HCHO adsorbed on Ru(0001) with an O precoverage of 11.8 nm⁻², 1.02 nm² cell; RPBE//rev-vdW-DF2 (remark: the same calculation in rev-vdW-DF2 missed its lab check on clean surfaces); E_ads (negative if bound): 0.46 eV; E_ads − E_ads(clean surface), positive if weaker: 1.04 eV
Si4O5N2 film on the Si(001) substrate, Si atom (bonded to 1 F at 1.60 Å and 3 Si at 2.32 to 2.34 Å; bonded to the added F; 1.1 Å into the Si from the interface) at a Si dangling bond (backed by three Si, a model of the Pb1 centre) with added F (charge 0; 0.4 Å into the Si from the interface) in a stack; r²SCAN ΔSCF on HSE06 geometries (remark: atoms' shifts narrowly missed their lab check; one small model of the interface; the frozen core made Si's shifts 12% too large in test molecules); XPS binding-energy shift of Si 2p from the same atom's defect-free value: 1.04 eV